| Compound | Symmetry | Case | Functional | Result |
|---|---|---|---|---|
| CdGeN2 (cadmium germanium nitride) | P3m1, trigonal | (11-20) surface, film 8.2 angstroms in thickness | GGA-PBEsol | average nearest-neighbor distance 1.919 Å; slab thickness between the outermost nuclei 7.296 Å; minimum interatomic distance 1.761 Å |
| Li2Pt | P6/mmm | (11-20) surface, 10.4 Å film | GGA-PBEsol | average nearest-neighbor distance 2.460 Å; slab thickness between the outermost nuclei 8.449 Å; minimum interatomic distance 2.342 Å |
| ordered Sn1.5Ge0.5C | P3m1, trigonal | (11-20) surface, film 7.6 angstroms in thickness | GGA-PBEsol | average nearest-neighbor distance 2.225 Å; slab thickness between the outermost nuclei 7.188 Å; minimum interatomic distance 2.102 Å |
| AuZnGa | P-62m, hexagonal | (10-10) surface, film 6.3 angstroms in thickness | r²SCAN | average nearest-neighbor distance 2.600 Å; slab thickness between the outermost nuclei 4.557 Å; minimum interatomic distance 2.572 Å |
| hcp rhodium metal | P63/mmc, hexagonal | (0001) surface, film 6.6 angstroms in thickness | GGA-PBE | average nearest-neighbor distance 2.675 Å; slab thickness between the outermost nuclei 4.327 Å; minimum interatomic distance 2.675 Å |
| AuGa | Pnma | (010) surface, 3.7 Å film | GGA-PBE | average nearest-neighbor distance 2.686 Å; slab thickness between the outermost nuclei 3.041 Å; minimum interatomic distance 2.686 Å |
| Ta2NbC3 | I4/mmm, tetragonal | (001) surface, film 20.0 angstroms in thickness | GGA-PBEsol | average nearest-neighbor distance 2.181 Å; slab thickness between the outermost nuclei 17.93 Å; minimum interatomic distance 2.069 Å |
| PbTl2GeTe2 | R3m | sheet, 2 layers | PBE+D3(BJ) | average nearest-neighbor distance 2.826 Å; out-of-plane distance between the outermost atoms 21.61 Å; average layer-to-layer distance 12.27 Å |
| Mg6S3Te2Se | P31m | (10-10) surface, 6.4 Å film | GGA-PBE | average nearest-neighbor distance 2.483 Å; slab thickness between the outermost nuclei 4.956 Å; minimum interatomic distance 2.380 Å |
| Ru3Ni | Pmmm, orthorhombic | (110) surface, film 6.5 angstroms in thickness | GGA-PBEsol | average nearest-neighbor distance 2.542 Å; slab thickness between the outermost nuclei 4.204 Å; minimum interatomic distance 2.515 Å |
| Ga5AlN6 | P31m, trigonal | (10-10) surface, film 14.3 angstroms in thickness | GGA-PBEsol | average nearest-neighbor distance 1.897 Å; slab thickness between the outermost nuclei 12.75 Å; minimum interatomic distance 1.831 Å |
| B1 silver(I) chloride | - | (001) surface, film 5.5 angstroms in thickness | r²SCAN | average nearest-neighbor distance 2.710 Å; slab thickness between the outermost nuclei 3.027 Å; minimum interatomic distance 2.710 Å |
| cubic rubidium selenide | - | (111) surface, film 13.8 angstroms in thickness | GGA-PBEsol | average nearest-neighbor distance 3.436 Å; slab thickness between the outermost nuclei 11.46 Å; minimum interatomic distance 3.433 Å |
| WMoN | Imma, orthorhombic | (110) surface, film 4.5 angstroms in thickness | GGA-PBEsol | average nearest-neighbor distance 1.978 Å; slab thickness between the outermost nuclei 3.224 Å; minimum interatomic distance 1.926 Å |
| ordered NiGe0.5Si0.5 | P21/m, monoclinic | (010) surface, film 3.4 angstroms in thickness | GGA-PBE | average nearest-neighbor distance 2.248 Å; slab thickness between the outermost nuclei 2.930 Å; minimum interatomic distance 2.211 Å |
| wurtzite zinc sulphide | P63mc, hexagonal | (11-20) surface, film 7.7 angstroms in thickness | GGA-PBE | average nearest-neighbor distance 2.293 Å; slab thickness between the outermost nuclei 6.035 Å; minimum interatomic distance 2.265 Å |